LAK on r2SCAN geometries gives an O atom (bonded to 1 In, 1 Ga and 1 Zn; 3.48 Å from the defect) at interstitial H (charge -1; as a hydroxyl; nearest metals Zn at 2.4 Å, In at 2.6 Å, In at 2.6 Å, In at 2.9 Å and Zn at 3.2 Å) in low-density amorphous InGaZnO4 (4.75 g/cm³) (remark: such values missed their lab check; a learned potential made the glass; it may ionize in a larger cell; metals trap two of the electrons, and in HSE06 such forms are almost never as stable as charge +1) a C_Q (e²qQ/h) of ¹⁷O of 5.71 MHz.